Computed values

Compound  Symmetry  Case  Method  Remark  Result
gaseous SnCl(NMe2)2  -  name: chlorobis(dimethylamido)tin  r2SCAN-D4//ωB97X-D3(BJ)  not checked against measurements  VIE 7.09 eV; electron affinity at the fixed neutral geometry 1.79 eV; EA_ad 2.47 eV; negative-ion vertical detachment energy 2.77 eV
α-Al2O3  -  germanium in an interstitial position, in the most stable geometry along its diffusion pathway  DFT (PBEsol)  not checked against measurements  algebraically smallest eigenvalue of Pij, the elastic dipole tensor, in the 0 charge state (positive if the crystal expands) 43.5 eV; intermediate eigenvalue of the elastic dipole tensor in charge state 0 (positive for lattice expansion) 43.5 eV; largest principal value of the elastic dipole tensor in charge state 0 (positive for lattice expansion) 50.1 eV
Cu2O(100) with 5.6 bridging OH per nm² (a model of copper's native oxide)  -  trimethoxy(propyl)silane adsorbed, 1.43 nm² cell, gas at 10 Pa  transition-state theory on r2SCAN+rVV10  not checked against measurements  log10 θ_mol,eq (fractional, non-reactive) at 250 °C -5.2
gaseous WOCl  -  name: chlorooxotungsten  ωB97M-V//ωB97X-D3(BJ)  a ground state's spin is unsure  ΔE_relax (anion, neutral geometry → anion geometry) -0.09 eV
the reaction Ru(EtCp)(dmpd)* → Ru(CH3C(CH)CHC(CH2)CH3)(EtCp)* + H* on Ru(0001) precovered with 1.3 (EtCp) per nm²  -  1.59 nm² cell, dmpd: 2,4-dimethylpentadienyl  r2SCAN+rVV10//rev-vdW-DF2  the same calculation in rev-vdW-DF2 missed its lab check on clean surfaces' barriers; the barrier may be too high, as the path starts above the reactants' lowest state; any barrier to entering the layer is left out  ETS − E(gas-phase reactant) -0.83 eV
lanthanum ruthenium boride (LaRu4B4)  P4_2/n  DFT-r2SCAN optimised crystal structure  LAK + Boltzmann transport with a constant relaxation time  the same calculation in r2SCAN missed its lab check on Hall coefficients for a constant mean free path  ordinary RH at 295 K (H ∥ a, low-field limit, negative if electron-like) 9.72 ×10⁻¹⁰ m³/C; RH (ordinary, B → 0, B ∥ c, T = 295 K, negative if electron-like) 2.52 ×10⁻¹⁰ m³/C; ordinary Hall effect (OHE) coefficient averaged over orientations at 295 K (weak field, negative for electrons) 7.32 ×10⁻¹⁰ m³/C
HfSiO4  I4_1/amd  indium at the hafnium position  r2SCAN with HSE06 band edges + a polaron self-interaction correction  the host's gap may be too narrow; the carriers probably lie mostly on the host's atoms; this method missed its lab check  charge-state transition level (−/0) referenced to the VBM 0.95 eV; charge-state transition level (−/0) under the CBM 6.29 eV
Ag  -  vacancy, in the most stable geometry along its diffusion pathway  RPBE  the same calculation in PBEsol missed its lab check  relaxation volume -4.8 Å^3
gaseous FeI2(CO)4  -  name: tetracarbonyldiiodoiron  ωB97M-V//ωB97X-D3(BJ)  -  multiplicity of the most stable spin state 1
H2–ScSi(010) adsorption system (scandium/silicon surface termination, Miller indices in the c < a < b setting)  -  -  rev-vdW-DF2  this method missed its lab check on binding energies  free energy of adsorption with harmonic vibrational contributions at 200 °C and 10 Pa 0.67 eV; free energy of adsorption with harmonic vibrational contributions at 300 °C and 10 Pa 0.84 eV; free energy of adsorption with harmonic vibrational contributions at 400 °C and 10 Pa 1.01 eV
clean p(2×2)-reconstructed Si0.5Ge0.5(100) surface with asymmetric dimers  -  C atom (bonded to 3 H and C) of intact adsorbed acetic acid, adsorbate coverage of 0.82 per nm²  r2SCAN on r2SCAN+rVV10 geometries  one random arrangement of the alloy; less sure, as electrons probably drifted into a level that the hole pulls down  Bader charge of C with the core hole (hole charge included) -1.14 e; extra electrons in the adsorbate's Bader volumes with the core hole relative to the ground state (overestimate of charge transfer) 0.29
elementary step CH3CH2CHC* → CH3CHCHC* + H* on the Al-terminated (110) surface of γ-TiAl  -  -  optB88-vdW//rev-vdW-DF2  the same calculation in rev-vdW-DF2 missed its lab check  activation energy (Ea) relative to the adsorbed reactant state 1.04 eV